We ran DFT-r2SCAN on AuBa [Cmcm, No. 63] and found that its formation energy is -0.79 eV per atom.

When CrGeS3 [R-3] is calculated with DFT-HSE06, the calculated band gap is 2.49 eV.

When HgTl2S2 [P-1, No. 2] is calculated with r2SCAN+rVV10, the calculated band gap is 0.64 eV.

When GaAsO4 [Cmmm, No. 65] is calculated with r2SCAN, Reuss's bound at 300 K, the Reuss bulk modulus at 300 K by r2SCAN is 185.4 GPa.

When a (100) slab of WVSi4N8 [Pmma, No. 51] is calculated with DFT-r2SCAN, the surface energy is 0.05 J/m².

When ScYTe3Se [P-1, No. 2] (temperature: 600, bands: hse06, carriers: electrons, doping: 19) is calculated with strained cells' levels (r2SCAN, without spin-orbit coupling), the electrons' deformation potential is 7.7 eV.

When Ni4Al3Si5 [P-43m] is calculated with r2SCAN, from the optical spectrum, the plasma energy of the free electrons is 6.48 eV.

When NS2AsF6 [C2/m, No. 12] is calculated with rev-vdW-DF2, the formation energy is -1.46 eV per atom. In experiments on NS2AsF6 (phase not stated), the formation enthalpy is -1413.8 kJ/mol, or -1.4653 eV/atom (298 K, fluorine reaction calorimetry).